Experimentally, Ag on TiO2 has a Schottky barrier for electrons of 0.9 eV (film, approximate, after annealing at 250 C in air, I-V). At the r2SCAN+rVV10 with HSE06 band edges level, the Ag(001)/TiO₂(101) (rutile structure) interface shows an E_c − E_F at the interface of 0.410 eV. At the r²SCAN level, the Sr₃Pt–a-Al₂O₃ interface (remark: a learned potential made the glass) shows a separated-electrode WF of 2.56 eV. According to r2SCAN+rVV10, P63/mmc Ti2AlN(0001) on P4/nmm AgLaOS(001) has a minimum interfacial distance of 2.37 Å and an interfacial dipole of 0.0770 eV. According to r2SCAN+rVV10, cubic ZrIr₃(100) grown on TaN(101̄0) (P6̄m2) has a work of separation W_sep of 3.23 J/m², a minimum interfacial distance of 2.05 Å and a contact potential difference Φ(ZrIr₃) − Φ(TaN) of -0.730 eV. At the HSE06 with r2SCAN's spin-orbit shift level, a MoSi₂N₄/BiITe heterobilayer shows a calculated band gap of BiITe of 1.17 eV and a calculated band gap of MoSi₂N₄ of 2.40 eV. According to r2SCAN+rVV10 with HSE06 band edges, Cmcm InPO4(011) on P63mc GaN(11-20) has a valence-band offset (InPO₄ minus GaN) of -2.13 eV and a conduction-band offset (InPO₄ minus GaN) of -0.799 eV. At the HSE06 level, Ca₆Sn₂O [No. 225] shows a calculated band-gap energy of 0.65 eV. At the r2SCAN+rVV10 level, cubic TiRu(110) grown on orthorhombic Sc₂Te₃(001) shows a minimum interfacial distance of 2.68 Å and an interfacial dipole of 0.298 eV. According to r2SCAN+rVV10, P4/mmm TiAl(001) on F-43m ErNiSb(100) (remark: this method failed a lab check: work of separation) has a work of separation W_sep of 3.11 J/m². At the a dielectric-dependent hybrid with spin–orbit coupling level, the SrTiO₃/K₀.₅Ag₀.₅NbO₃ interface, pseudomorphic on NdGaO₃(001) shows a valence-band offset (SrTiO₃ minus K₀.₅Ag₀.₅NbO₃) of -0.437 eV, a calculated band gap of SrTiO₃ of 3.52 eV and a calculated band gap of K₀.₅Ag₀.₅NbO₃ of 2.43 eV. According to r2SCAN+rVV10 with HSE06 band edges, Pn-3m Cu2O(110) on P-43m Cu3NbS4(110) has a valence-band offset (Cu₂O minus Cu₃NbS₄) of 1.16 eV and a conduction-band offset (Cu₂O minus Cu₃NbS₄) of 0.539 eV. At the r2SCAN+rVV10 level, cubic NiAl(110) grown on fcc Au(110) shows a work of separation W_sep of 3.11 J/m², a minimum interfacial distance of 2.60 Å and a contact potential difference Φ(NiAl) − Φ(Au) of -0.0981 eV. At the r2SCAN+rVV10 level, tetragonal Ba₂SnO₄(001) grown on tetragonal BaTiO₃(100) shows a work of separation W_sep of 2.80 J/m², a minimum interfacial distance of 1.97 Å and an interfacial dipole of -3.16 eV. According to r2SCAN+rVV10 with HSE06 band edges, rhombohedral MgPSe₃(0001)/hexagonal MoTe₂(0001) has a valence-band offset (MgPSe₃ minus MoTe₂) of -1.43 eV and a conduction-band offset (MgPSe₃ minus MoTe₂) of 0.366 eV. At the r²SCAN level, ZrC on AlGaAs₂(110) shows an interfacial energy of 0.516 J/m². At the r2SCAN+rVV10 level, cubic AgCl(100) grown on cubic Si(100) shows a minimum interfacial distance of 2.48 Å and an interfacial dipole of 0.253 eV.